Simulation summary

Crystal & Symmetry & System & Method & Remark & Formation energy E_f [eV] \\
\hline
Ba3Sc2Cu2O5S2 & I4/mmm & neutral O vacancy (site 1 of 2), 28-atom cell, from the pure elements & HSE06 & doubtful: it includes the strain energy of another functional's geometry & 6.5 \\
LaPtGe2 & P21/m & neutral Pt vacancy, 32-atom cell, from the pure elements & HSE06 & doubtful: it includes the strain energy of another functional's geometry & 2.8 \\
SrMgAgZn & R3m, #160 & neutral Mg(Ag) defect, 32-atom cell, from the pure elements & WC & doubtful: it includes the strain energy of another functional's geometry & 0.6 \\
PdAu6Sn & P-6m2, #187 & neutral Pd(Au) defect (site 2 of 2), 24-atom cell, from the pure elements & HSE06 & doubtful: it includes the strain energy of another functional's geometry & -0.6 \\
I & C2, #5 & neutral V(I) defect (site 1 of 4), 24-atom cell, from the pure elements & rVV10 & - & 1.3 \\
RbYIn2I6 & R3, #146 & neutral V(In) defect (site 2 of 2), 30-atom cell, from the pure elements & LDA & doubtful: it includes the strain energy of another functional's geometry & 1.1 \\
Pt6Ga8Si & R-3, #148 & neutral V(Ga) defect (6-fold site), 30-atom cell, from the pure elements & N12 & doubtful: it includes the strain energy of another functional's geometry & 1.2 \\
CaY2HfAs4 & P2/m, #10 & neutral V(As) defect (next to 2 Ca, 1 Hf and 3 Y), 32-atom cell, from the pure elements & HSE06 & doubtful: it includes the strain energy of another functional's geometry & 2.9 \\
MoSiC2 & P-4m2, #115 & neutral Si(Mo) defect, 32-atom cell, from the pure elements & PET-OMAD-S (machine-learned potential) & - & -1.4 \\
Ga2AlAs3 & Cc, #9 & neutral V(As) defect (site 2 of 3), 48-atom cell, from the pure elements & HSE06 & doubtful: it includes the strain energy of another functional's geometry & 3.8 \\
Y2Pd6P3 & P31m, #157 & neutral P(Pd) defect (10-fold site), 33-atom cell, from the pure elements & r2SCAN & - & 0.6 \\
K2FeGeTe4 & I-42m, #121 & neutral V(Fe) defect, 32-atom cell, from the pure elements & MS0 & doubtful: it includes the strain energy of another functional's geometry & 0.9 \\